Calculated properties

At the r2SCAN level, an O atom (neighbours Ga at 1.88 Å (which has 3 O), Zn at 1.89 Å (4 O), In at 2.12 Å (5 O); 3.48 Å from the defect) at an O vacancy holding one H (charge -1; as H on metal; the missing O was bonded to 1 In and 2 Ga; nearest metals Ga at 1.7 Å, Ga at 2.1 Å, Ga at 2.5 Å, In at 3.2 Å and In at 3.4 Å) in non-crystalline In–Ga–Zn oxide with [In]:[Ga]:[Zn] = 1:2:1 (remark: not checked against measurements; a learned potential made the glass; metals trap two of the electrons, and in HSE06 such forms are almost never as stable as charge +1; includes a lasting rearrangement of the glass; without the cell's charged background, about 0.2 eV higher per unit of positive charge; with the core hole its sign may differ) shows an initial-state O 1s binding-energy shift (relative to its element's mean in the defect-free film) of -0.76 eV and an initial-state O 1s binding-energy shift (relative to the same atom without the defect) of -0.90 eV.
According to r²SCAN+rVV10, an O vacancy near the interface of Si4O5N2 on Si(001) (0.3 Å into the amorphous Si4O5N2 from interface 1, total charge 0, reaction: Si-Si + H2S → Si-SH + H-Si) (remark: one path at one site in one model; not checked against measurements) has an energy of the initial state relative to the neutral site alone and H2S in the gas of -0.40 eV, an energy of the transition state relative to the neutral site alone and H2S in the gas of 1.77 eV and an energy of the final state relative to the neutral site alone and H2S in the gas of -0.42 eV.
According to PW6B95-D3(BJ)//ωB97X-D3(BJ), the gas-phase ligand exchange NiH(tmeda)Cl + SiH4 → NiH2(tmeda) + SiH3Cl (tmeda: tetramethylethylenediamine) (remark: not checked against measurements; a ground state's spin is unsure) has a reaction enthalpy at 298 K of 63.2 kJ/mol.
At the HSE06 level, the In–B complex (In_Ga–B_Ga) in gallium(III) nitride (GaN) (in its lowest form at each charge) (remark: not checked against measurements) shows a relaxation volume (charge +1, Fermi level at the valence band top) of 0.9 Å³, a relaxation volume (charge +1, Fermi level at the conduction band bottom) of 7.0 Å³, a slope of the formation energy with tensile biaxial strain in the (001) plane (charge +1, Fermi level at the valence band top) of 75 meV/%, a slope of the formation energy with tensile strain under uniaxial stress along [100] (charge +1, Fermi level at the valence band top, minimum over orientations) of 10 meV/% and a slope of the formation energy with tensile strain under uniaxial stress along [100] (charge +1, Fermi level at the valence band top, maximum over orientations) of 33 meV/%.
At the r²SCAN+rVV10 level, a polar Pca2_1 Hf0.5Zr0.5O2(001) slab between the (110) faces of two molybdenum electrodes shorted together (8 cation planes thick, ordered alloy, bcc Mo strained to fit the film, abrupt single-domain model, polarization counted from cubic fluorite, with W in place of the metal of the electrode's first plane at its top interface, polarized toward the top interface) (remark: the same calculation in HSE06 missed its lab check) shows an electron barrier (interface that the polarization points away from) of 1.57 eV, an electron barrier (interface that the polarization points toward) of 2.00 eV, a hole barrier (interface that the polarization points away from) of 3.04 eV and a hole barrier (interface that the polarization points toward) of 2.61 eV.
According to PBEsol, the band of the S-C stretch of CH2 bonded to C and S (one mode per cell) at the reacting site after the step EtSH → SEt* + H* (EtSH dissociates at a bond to H) on uncovered (0001) face of cobalt (0.8 nm² cell) (remark: the product may have lower forms) has a mean length of the stretching bonds of 1.836 Å.
At the r²SCAN+rVV10 level, the band of the antisymmetric C-H stretch of CH3 bonded to N (the higher in wavenumber of 2 such; 3 modes per cell) at the reacting site after the step Si-H* + HfCp(NMe2)3 → Si-Hf(C5H5)(NMe2)2* + HNMe2 on H/Si(100)-(2×1) at 1 ML coverage (one H on each dimerized Si) (1.2 nm² cell) (remark: not checked against measurements; the product may have lower forms) shows an infrared intensity (per cell, field normal to the surface) of 4.8 km/mol.
According to r2SCAN, the Hf–Ge complex (Hf_Zr–Ge_Zr) in monoclinic zirconium oxide (P21/c) (charge -2, atom: O with 1 Ge at 2.03 Å, 1 Zr at 2.05 Å and 1 Hf at 2.07 Å, 2.0 Å from the defect) has a Bader charge of O (ground state) of -1.31 e and a change in the Bader charge of O (from the perfect crystal) of -0.01 e.
According to rev-vdW-DF2, NH2 adsorbed on Cl-precovered Rh(211) with 5.6 Cl atoms per nm² (1.07 nm² cell) has a shortest bond from adsorbate N to surface Rh of 2.02 Å and a N-H bond length within the adsorbate of 1.03 Å.
According to LDA, Cr-substituted polar orthorhombic Hf0.5Zr0.5O2 with Cr on 12.5% of cation sites and 3.12% of the O sites vacant to compensate it (stress-free, one quasi-random Hf14Zr14Cr4O62 cell, uniform polarization reversal through the tetragonal structure) (remark: not checked against measurements; the tetragonal structure is distorted) has an energy of the reversed state relative to the start, with the dopants left in place of 19.9 meV per formula unit.
According to LC-ωPBE-D3(BJ)/SMD//B3LYP-D4, the aqueous oxidation of the Ge-Ge bond of GeH3-GeH3 (a cluster model of germanium) by ClO⁻ (3 further explicit waters, etchant at 1 mol/L, one-step oxidation) (remark: this method missed its lab check; the change with temperature is unreliable; only the oxidant's O transfer was searched, and its Cl transfer may be much faster; ωB97M-V's barriers for Ge and SiGe are far above those from measured etch rates) has a log10 of the Eyring rate per bond in s⁻¹ (80 °C, 1 mol/L of etchant) of -12.4.
According to r2SCAN, W on In's site next to a vacancy of Zn in InGaZnO4 (P2/m) (with its cations ordered, on the In site with 6 O neighbours at a mean 2.19 Å, net spin 1 μB at charge +2 and 0 μB at charge +1) (remark: one charge would lose its carrier to a band; this method missed its lab check) has a transition level above valence band (+2/+1) of -0.26 eV and a transition level below conduction band (+2/+1) of 2.05 eV.
According to HSE06, the O–Al complex (O_N–Al_B) in hexagonal boron nitride (at the measured lattice, charge 0, spin 1/2, about Cs symmetry, nucleus: N with 3 B at 1.45 to 1.51 Å and 1 Al at 2.26 Å, 1.51 Å from the atom with the most spin) has an isotropic ¹⁴N hyperfine coupling a of 30.8 MHz, an axial ¹⁴N hyperfine coupling b (A∥ = a + 2b) of 4.44 MHz, a quadrupole coupling eQVzz/h of ¹⁴N of 0.80 MHz, a field-gradient asymmetry η of 0.59, a net spin on the atom (in its Voronoi cell) of 0.089 electrons and a net s spin on the atom (in its PAW sphere) of 0.010 electrons.
At the r²SCAN ΔSCF on r²SCAN+rVV10 geometries level, a C atom (in C9H15Pt; bonded to H, 2 C and Pt; one of 3 alike) of the adsorbed product of the step Pt(MeCp)Me3 → C9H15Pt* + H* (Pt(MeCp)Me3 dissociates at a C-H bond of the ring's methyl) on Ir(111) with one fcc-bound O atom per four top-layer Ir atoms (2×2 periodicity) (coverage 0.98 per nm²) (remark: not checked against measurements; the product may have lower forms) shows a core-level C 1s binding-energy shift (relative to C bonded to H, 2 C and Pt in gaseous Pt(MeCp)Me3, C-C 1.43 Å, C-Pt 2.33 Å, after adding the adsorbate-free surface's work function) of 0.27 eV, an initial-state part of the C 1s shift (relative to C bonded to H, 2 C and Pt in gaseous Pt(MeCp)Me3, C-C 1.43 Å, C-Pt 2.33 Å, after adding the adsorbate-free surface's work function) of 2.05 eV and a final-state (screening) part of the C 1s shift (relative to C bonded to H, 2 C and Pt in gaseous Pt(MeCp)Me3, C-C 1.43 Å, C-Pt 2.33 Å, after adding the adsorbate-free surface's work function) of -1.78 eV.
At the binary-encounter-Bethe (BEB) theory on G0W0 levels//ωB97X-D3(BJ) level, gaseous BH(NEtMe) (name: (ethylmethylamido)hydridoboron) (remark: this method missed its lab check) shows a peak total electron-impact ionization cross section of 13.6 Å².
According to harmonic transition-state theory on RPBE//rev-vdW-DF2, the reaction Ru(tmm)(CO)3* → Ru(CH2C(CH)CH2)(CO)3* + H* on Al-terminated RuAl(100) precovered with 16.1 H per nm² (1.61 nm² cell, tmm: trimethylenemethane) (remark: any barrier to entering the layer is left out; may be too fast, as any rise to the separated fragments isn't counted) has a log10 of the reaction probability per collision from the gas (300 °C, if the layer doesn't block it) of -12.7.
According to ωB97M-V//ωB97X-D3(BJ), the gas-phase dissociative ionization e⁻ + Ru(vtms)(CO)3 → Ru(vtms)(CO)2 + CO⁺ + 2 e⁻ (vtms: vinyltrimethylsilane) (remark: not checked against measurements) has a thermochemical threshold energy at 0 K of 15.60 eV.
According to rev-vdW-DF2, Al(CH3CH(CH2)CH3)3 adsorbed on Al/Ni-terminated NiAl(110) precovered with 3.0 (EtCp) per nm² (1.64 nm² cell) has a longest Al-C bond length within the adsorbate of 1.99 Å and a longest C-C bond length within the adsorbate of 1.55 Å.
At the HSE06 on r²SCAN+rVV10 geometries level, lanthanum-doped HfO2, antipolar orthorhombic phase (Pbca), 6.25% of cation sites doped, 1.56% of oxygen sites vacant as compensation (clamped to the polar phase's (111) plane at +3% biaxial strain, in its own lowest orientation, one quasi-random Hf30La2O63 cell) (remark: not checked against measurements) shows a calculated band gap (counting any defect levels) of 5.8 eV.
According to ωB97M-V/C-PCM//B3LYP-D4, the breaking of the Si-N bond by F⁻(aq) in silicon nitride modeled as the cluster SiF3-N(SiH3)2 (1 further explicit water, etchant at 1 mol/L, associative path) (remark: this method missed its lab check; with so few waters the barrier may be far off; ωB97M-V's Si-N barriers are far below those from measured etch rates) has a Gibbs energy barrier at 25 °C (largest rise from the reactants or any minimum reached first) of 70.1 kJ/mol and a log10 of the Eyring rate per bond in s⁻¹ (25 °C, 1 mol/L of etchant) of 0.5.
At the HSE06 level, the H–Si complex (H_i–Si_C) in 4H-carborundum (on the quasi-cubic site of C, net spin 0 μB at charge +1 and 1 μB at charge 0, in a metastable form at charge 0) (remark: one charge is never the lowest (negative U); such values missed their lab check) shows an emission width at 0 K (hole capture at charge 0) of 0.58 eV.
According to PBEsol ΔSCF on r²SCAN+rVV10 geometries, a surface Ti atom (bonded to H and 9 Ti; level with the adsorbate-free surface's top heavy atom; one of 2 alike) beside the adsorbed product of the step NH3 → NH2* + H* (NH3 dissociates at a bond to H) on uncovered (0001) face of titanium (coverage 0.84 per nm²) (remark: its lab check passed, but had no case like this; the product may have lower forms) has a core-level Ti 2p3/2 binding energy (from the Fermi level, calibrated to one measured line) of 453.73 eV and a core-level Ti 2p3/2 binding-energy shift (relative to the substrate's own line) of 0.00 eV.
According to HSE06 + transition-state theory with r²SCAN prefactors, interstitial O in amorphous In-Ga-Zn oxide (In:Ga:Zn = 3:1:1) (mean over sites) (remark: a learned potential made the glass; not checked against measurements; it may sooner change its charge at most sites; a lower hop is often missed) has a log10 of the lowest-barrier hop's rate per second (charge -2, the spare oxide ion moves on, at 100 °C) of 0.8, a log10 of the lowest-barrier hop's rate per second (charge -2, the spare oxide ion moves on, at 250 °C) of 4.3 and a log10 of the lowest-barrier hop's rate per second (charge -2, the spare oxide ion moves on, at 400 °C) of 6.2.
According to r2SCAN, a free-standing 0.62 nm thick (110) film of CoSi (P213) (12 atomic layers, both faces Si-terminated and cut 0.58 Å above the next Co/Si layer, with 3.7 Cl atoms/nm² adsorbed in an ordered layer on the top face) (remark: magnetic here, unlike the bulk, perhaps spuriously) has a relaxed interlayer spacing (layers 1 and 2 from the top) of 0.457 Å, a relaxed interlayer spacing (layers 2 and 3 from the top) of 0.647 Å and a relaxed interlayer spacing (layers 3 and 4 from the top) of 0.240 Å.